Simulation summary

crystal & symmetry & case & theory & remark & result \\
\hline
wurtzite AlN with Ca on 16.7% of the cation sites and Zr on 16.7% of the cation sites & - & (0001) film at +3% biaxial strain, one quasi-random Al32Ca8Zr8N48 cell & PBEsol & not checked against measurements & lattice parameter a 3.409 Å; lattice parameter c 4.948 Å \\
isolated slab with 6 metal-atom layers built from bulk P21/c Hf$_{0.5}$Zr$_{0.5}$O$_{2}$ in the (100) orientation & - & Hf/Zr in alternate layers, double-sided adsorption, 1 NH$_{3}$ per side, cell area 27 Å² & r²SCAN+rVV10 & not checked against measurements & expansion (+) or contraction (−) of the 1–2 cation layer spacing relative to bulk (numbering starts at the outermost layer, both faces averaged) -1.5 %; expansion (+) or contraction (−) of the 2–3 cation layer spacing relative to bulk (numbering starts at the outermost layer, both faces averaged) 0.2 %; expansion (+) or contraction (−) of the 3–4 cation layer spacing relative to bulk (numbering starts at the outermost layer, both faces averaged) -0.3 % \\
α-cristobalite SiO$_{2}$(101) with 4.9 single Si-OH groups per nm² & - & reaction O-Hf(NEtMe)3* + N2H4 → O-Hf(NEtMe)2(NHNH2)* + HNEtMe (co-reactant's ligand exchange; following O-H* + Hf(NEtMe)4 → O-Hf(NEtMe)3* + HNEtMe; the grafted Hf is bonded to one O and one OH of the surface), cell cross-section 1.63 nm² parallel to the surface & RPBE//r²SCAN+rVV10 & not checked against measurements & precursor-state adsorption energy before reaction (negative = bound) -0.25 eV; reaction energy from separated reactants to separated products, best site found -0.45 eV \\
tantalum & Im$\bar{3}$m, No. 229 & vacancy neighboring a substitutional tungsten dopant, in the lowest-energy configuration along its migration path & PBEsol & this method missed its lab check & relaxation volume -10.0 Å3 \\
aqueous SiCl(OH)$_{2}$-Cl + H2O reaction (Si–Cl cleavage assisted by HF) & - & 3 extra explicit H2O, [etchant] = 1 M, associative pathway & DLPNO-CCSD(T)/CBS//B3LYP-D4 plus ωB97M-V/SMD solvation & this method missed its lab check; the change with temperature is unreliable & per-bond log10 TST rate (rate in s⁻¹) for 1 M etchant at T = 80 °C 3.9 \\
nickel interstitial in methylated silica glass (SiCOH) with two methyls per three silicon atoms & - & charge +2 e, most stable site in each amorphous cell, cell-averaged & r²SCAN & the glass is a bond-switching model & net atomic charge of Ni from Bader analysis 1.35 e; net spin moment 2 μ_B \\
Hf-for-Ti substitution in a freestanding monolayer of TiS$_{3}$ & - & - & rev-vdW-DF2 & a lower bound, as the guest's own compounds aren't counted; not checked against measurements & formation energy of the neutral defect (Ti-rich, Hf from hcp Hf) -0.68 eV; formation energy of the neutral defect (S-rich, Hf from hcp Hf) -4.84 eV \\
stepped 4H-SiC(000$\bar{1}$) surface with bilayer steps, H-terminated except at the reaction site & - & reaction GeH4(g) → GeH3* + H* (dissociative adsorption; GeH3 goes to the C atom and H to the Si atom) at an atom of a step's edge and a top atom bonded to it (bare Si and bare C), cell cross-section 2.62 nm² parallel to the surface & r²SCAN+rVV10 & this method missed its lab check on barriers & activation energy from the adsorbed state 0.35 eV; transition-state energy relative to the separated reactants -0.03 eV; reverse activation barrier E$_{a}$(rev) 2.86 eV; overall kinetic barrier (largest cumulative energy climb between any state and a later one) 0.35 eV \\
the reaction SiCl2F* → SiCl2* + F* on Ru/Si-terminated CsCl-type RuSi(110) & - & - & rev-vdW-DF2 & not checked against measurements & Δ$_{r}$E for separately adsorbed species 0.71 eV \\
RuAl(110) (clean surface) & - & surface Al atom (bonded to 6 Ru and 3 Al, and to Cl of the adsorbate; level with the adsorbate-free surface's top heavy atom; one of 2 alike) beside reacted Cl2 (split into 2 × Cl (on Al and Ru)), 1.00 nm⁻² coverage & r²SCAN+rVV10 & other products may be lower & shortest Al-Ru bond distance 2.53 Å; largest bond length d(Al–Ru) 2.72 Å; min. Al-Al bond distance 2.89 Å; Al-Al bond length (max) 3.00 Å; aluminum–chlorine bond distance to the adsorbate 2.38 Å \\
aluminum & Fm$\bar{3}$m, No. 225 & N–vacancy complex, nitrogen with 4 Al in its first coordination shell & r²SCAN & - & d$_{min}$(N-Al) 1.84 Å; offset of the nitrogen atom from the closest occupied aluminum site (perfect-crystal position) 1.67 Å; distance from N to the nearest Al vacancy 3.2 Å \\
a 4-atom W cluster on bare TaC(100) & - & lowest heaped or upright form & r²SCAN+rVV10 & - & shortest W-W distance in the cluster 2.45 Å; d$_{min}$ to surface C 2.01 Å; sum of the Bader charges of the cluster atoms 0.51 e; net spin magnetization of the cluster by Hirshfeld partitioning 0.3 μ_B; binding energy of the cluster to the surface, relative to the free cluster in the same frozen geometry (positive if bound) 10.27 eV \\
hydroxylated α-Al$_{2}$O$_{3}$(0001) slab carrying 15.3 bridging OH groups per square nanometer of surface & - & C atom (in a molecule with no bond to the surface; bonded to 2 C and N) of intact adsorbed aniline, 0.73 nm⁻² coverage & r²SCAN ΔSCF on r²SCAN+rVV10 geometries & - & binding energy E$_{b}$ of the carbon 1s level with respect to the vacuum level of the surface without adsorbates (calibrated to one measured line) 290.74 eV \\
SiF(NH$_{2}$)$_{2}$⁺ → Si(NH$_{2}$)$_{2}$⁺ + F (gas phase) & - & - & ωB97M-V//ωB97X-D3(BJ) & not checked against measurements & ΔE of dissociation at 0 K 6.47 eV \\
amorphous silicon oxycarbide with 9% C and no H (modelled as Si42C10O64) & - & one H2 molecule, at one cell's bottleneck, in a ring of 7 Si and 7 O atoms, centred 2.3 Å from the nearest atom of the undisturbed glass, closest contact H to O 2.21 Å & r²SCAN on r²SCAN+rVV10 geometries & not checked against measurements; the glass is a bond-switching model & permeation energy barrier ΔE$_{perm}$ (top of the easiest pathway through the glass, with the free gas as zero) 0.30 eV; percolation barrier for diffusion through the glass, measured from the deepest site 0.35 eV \\
gaseous Re(NMe2) & - & name: (dimethylamido)rhenium & r²SCAN-D4//ωB97X-D3(BJ) & not checked against measurements; a ground state's spin is unsure & adiabatic ionization energy 6.43 eV \\